Computed values

With DFT-PBEsol, we obtain for Be-alloyed rock-salt MgO containing 2 Be in place of Mg per 16 formula units (one quasi-random cell, (111) film at -1% biaxial strain, space group P1, pseudocubic axes a ≤ b ≤ c) (remark: not checked against measurements; includes local shifts around the defects) a mean polar off-centring of magnesium along the a axis of 0.026 Å, an average b-axis polar displacement of magnesium atoms of 0.026 Å, a mean polar displacement Δ_Mg along c of 0.010 Å and an ionic dipole moment per unit volume from formal charges of 18.3 μC/cm².
Calculations on rock-salt MgO with 4 Be for Mg in 16 formula units (one quasi-random cell, (111) film clamped to the lattice of TiN, space group P1, pseudocubic axes a ≤ b ≤ c) with DFT-PBEsol (remark: not checked against measurements; for one orientation of the dopants; includes local shifts around the defects) yield a mean polar off-centring of magnesium along the a axis of 0.048 Å, an average b-axis polar displacement of magnesium atoms of 0.053 Å, a mean polar displacement Δ_Mg along c of 0.075 Å and an ionic dipole moment per unit volume from formal charges of 51.6 μC/cm².
Calculations on Be-alloyed rock-salt MgO containing 4 Be in place of Mg per 16 formula units (one quasi-random cell, (111) film at +1% biaxial strain, space group P1, pseudocubic axes a ≤ b ≤ c) with r²SCAN+rVV10 (remark: not checked against measurements; for one orientation of the dopants; includes local shifts around the defects) yield a mean polar off-centring of magnesium along the a axis of 0.047 Å, an average b-axis polar displacement of magnesium atoms of 0.053 Å, a mean polar displacement Δ_Mg along c of 0.075 Å and an ionic dipole moment per unit volume from formal charges of 53.0 μC/cm².